* amorphous In-Ga-O with In:Ga = 3:1, In atom (with a share of the trapped electrons; neighbours O at 2.05, 2.22, 2.23, 2.39 and 2.42 Å; nearest metal In at 2.95 Å; 4.48 Å from the defect) at interstitial H (charge -1; as a hydroxyl; nearest metals Ga at 2.3 Å, In at 2.7 Å, In at 2.8 Å, In at 2.9 Å and In at 3.1 Å): DFT (r2SCAN) (remark: such values missed their lab check, which had only other elements; a learned potential made the glass; metals trap two of the electrons, and in HSE06 such forms are almost never as stable as charge +1; includes a lasting rearrangement of the glass; the sign means little, as η is near 1) C_Q(¹¹⁵In) 290 MHz, electric field gradient asymmetry parameter 0.92
* amorphous mixed oxide of indium, gallium and zinc in the atomic proportions 3:1:2, In atom (bonded to 5 O; 3.26 Å from the defect) at an O vacancy holding one H (charge -1; as H on metal; the missing O was bonded to 1 In and 2 Zn; nearest metals Zn at 1.8 Å, Zn at 2.0 Å, In at 2.1 Å, In at 3.3 Å and Ga at 3.4 Å): LAK on r2SCAN geometries (remark: such values missed their lab check, which had only other elements; a learned potential made the glass; it may ionize in a larger cell; metals trap two of the electrons, and in HSE06 such forms are almost never as stable as charge +1) C_Q(¹¹⁵In) -178 MHz
* amorphous In-Ga-O with In:Ga = 1:1, In atom (bonded to 5 O; to 6 O without the defect; 3.81 Å from the defect) at an O vacancy holding two H (charge 0; as two H on metals; the missing O was bonded to 3 In and 1 Ga; nearest metals In at 1.9 Å, In at 2.1 Å, Ga at 2.4 Å, In at 2.5 Å and In at 3.9 Å): HSE06 on r2SCAN geometries (remark: such values missed their lab check, which had only other elements; a learned potential made the glass) C_Q(¹¹⁵In) 393 MHz
* amorphous mixed oxide of indium, gallium and zinc in the atomic proportions 2:3:1, In atom (bonded to 5 O; 3.81 Å from the defect) at an O vacancy holding one H (charge +1; as H on metal; the missing O was bonded to 1 In and 2 Ga; nearest metals Ga at 1.8 Å, In at 1.9 Å, Ga at 2.8 Å, Ga at 3.3 Å and Ga at 3.4 Å): LAK on r2SCAN geometries (remark: such values missed their lab check, which had only other elements; a learned potential made the glass) C_Q(¹¹⁵In) 200 MHz
* amorphous In-Zn oxide (In:Zn = 2:1), In atom (bonded to 5 O at 2.06 to 2.17 Å), defect-free, quenched sample 4: HSE06 on r2SCAN geometries (remark: such values missed their lab check, which had only other elements; a learned potential made the glass) C_Q(¹¹⁵In) -154 MHz
* amorphous In-Ga-Zn oxide (In:Ga:Zn = 3:2:1), In atom (bonded to 4 O at 2.04 to 2.08 Å), defect-free, quenched sample 7: DFT (r2SCAN) (remark: such values missed their lab check, which had only other elements; a learned potential made the glass) C_Q(¹¹⁵In) -154 MHz, electric field gradient asymmetry parameter 0.18
* amorphous mixed oxide of indium, gallium and zinc in the atomic proportions 4:1:1, In atom (bonded to 6 O; 3.64 Å from the defect) at an O vacancy (charge +2; the missing O was bonded to 4 In; nearest metals In at 2.0 Å, In at 2.6 Å, In at 2.6 Å, In at 2.7 Å and In at 3.6 Å): LAK on r2SCAN geometries (remark: such values missed their lab check, which had only other elements; a learned potential made the glass; includes a lasting rearrangement of the glass) C_Q(¹¹⁵In) 113 MHz
* amorphous mixed oxide of indium, gallium and zinc in the atomic proportions 2:1:3, In atom (bonded to 6 O at 2.10 to 2.53 Å), defect-free, quenched sample 7: HSE06 on r2SCAN geometries (remark: such values missed their lab check, which had only other elements; a learned potential made the glass) C_Q(¹¹⁵In) 174 MHz
* amorphous In-Ga-O with In:Ga = 2:1, In atom (bonded to 6 O; 3.64 Å from the defect) at an O vacancy with one H 2.6 Å away (charge -1; as H on metal; the missing O was bonded to 3 In and 1 Ga; the metals nearest to the vacant site are In at 1.7 Å, Ga at 2.2 Å, In at 2.2 Å, Ga at 2.5 Å and Ga at 3.5 Å): HSE06 on r2SCAN geometries (remark: such values missed their lab check, which had only other elements; a learned potential made the glass; metals trap two of the electrons, and in HSE06 such forms are almost never as stable as charge +1) C_Q(¹¹⁵In) -85 MHz
* amorphous mixed oxide of indium, gallium and zinc in the atomic proportions 3:1:1, In atom (bonded to 6 O; 2.60 Å from the defect) at interstitial H (charge +1; as a hydroxyl; nearest metals In at 2.6 Å, Ga at 2.7 Å, In at 2.7 Å, In at 2.9 Å and In at 3.0 Å): DFT (r2SCAN) (remark: such values missed their lab check, which had only other elements; a learned potential made the glass) C_Q(¹¹⁵In) -180 MHz, electric field gradient asymmetry parameter 0.72
* amorphous In2O3, In atom (bonded to 6 O; to 5 O without the defect; 2.82 Å from the defect) at interstitial H (charge +1; as a hydroxyl; nearest metals In at 2.6 Å, In at 2.6 Å, In at 2.6 Å, In at 2.7 Å and In at 2.8 Å): HSE06 on r2SCAN geometries (remark: such values missed their lab check, which had only other elements; a learned potential made the glass) C_Q(¹¹⁵In) 216 MHz
* amorphous In-Zn-O with In:Zn = 1:3, In atom (bonded to 6 O; 3.98 Å from the defect) at an O vacancy (charge 0; the missing O was bonded to 2 In and 2 Zn; nearest metals In at 1.5 Å, In at 2.0 Å, Zn at 2.5 Å, Zn at 2.9 Å and Zn at 3.0 Å): HSE06 on r2SCAN geometries (remark: such values missed their lab check, which had only other elements; a learned potential made the glass; includes a lasting rearrangement of the glass) C_Q(¹¹⁵In) -71 MHz